Task: estimate the r²SCAN+rVV10 result for MoOCl4 adsorbed on bare Ir(111) (1.02 nm² cell) (remark: a lower, reacted state exists; the adsorbed molecule has a nearly broken bond).
Answer: shortest Mo–Ir distance between the molecule and the surface (Mo in the molecule, Ir in the surface) 2.49 Å, shortest Cl–Ir distance between the molecule and the surface (Cl in the molecule, Ir in the surface) 2.36 Å, shortest O–Ir distance between the molecule and the surface (O in the molecule, Ir in the surface) 2.05 Å, maximum Mo-Cl bond strain in the molecule on adsorption 23 % and net Bader charge of the adsorbed molecule -0.67 e